compound & space group & case & functional & remark & result & measured \\
\hline
plutonium monosilicide (010) surface & Pnma, orthorhombic & - & DFT-r2SCAN & - & surface formation energy 1.2 J/m2 & - \\
CaNi$_5$Si$_3$ & Pnma, orthorhombic & - & DFT-PBEsol & - & ρ 6.07 g/cm^3; E$_{compound}$ − E$_{competing}$ phases -2 meV per atom; density of states at the Fermi energy 0.47 per eV per atom & - \\
Mg4NiIn8Sn3As16 & I-4m2 & - & r²SCAN+rVV10 & - & modulus of rigidity (G) 20 GPa; Young modulus 55 GPa & - \\
MgCdGe & P-62m, hexagonal & - & DFT-r2SCAN & - & ρ 5.63 g/cm^3; E$_{compound}$ − E$_{competing}$ phases 126 meV per atom; energy of cohesion 2.27 eV atom⁻¹; density of states at the Fermi energy 0.24 per eV per atom & - \\
Rb2AgErCl6 & Fm-3m & (100) surface & r²SCAN+rVV10 & - & surface formation energy 0.3 J/m2 & - \\
Ca$_2$Co$_3$O$_8$ & R-3m, rhombohedral & - & DFT-r2SCAN & the magnetic order is undecided & net magnetization 0.2 μ_B/atom & - \\
Ba8Cr7SbF40 & P1 & - & r²SCAN+U & - & ΔH$_f$ -3.6 eV atom⁻¹ & - \\
perovskite CaNbO$_3$ (001) surface & - & - & the study of adsorption in BEEF-vdW (on RPBE's structures) & - & standard deviation σ$_{BEEF}$ of the binding energy of adsorbed CO 0.17 eV & - \\
wurtzite gallium monophosphide & P6$_3$mc, hexagonal & - & r²SCAN, without spin-orbit coupling, over all directions & - & average electron effective mass 0.30 mₑ & GaP (F-43m): electron mass = 0.25 m_e (n-type, cyclotron mass, B along [100], pulsed-field cyclotron resonance) \\
La$_2$CoGaO$_6$ & R-3, rhombohedral & - & r²SCAN+rVV10 & - & ΔH$_f$ -2.8 eV atom⁻¹ & - \\
AgIn$_3$P$_2$Te$_2$ & P-4m2, tetragonal & Cu at an interstitial site & r²SCAN+rVV10 & with one Ag atom pushed out of its site, may include the filling of a band, with the framework broken & Cu–host binding energy for a single guest atom -1.29 eV & - \\
Bi$_2$O$_2$(SO$_3$) & P1, triclinic & (100) surface & DFT-r2SCAN & - & surface formation energy 0.5 J/m2 & - \\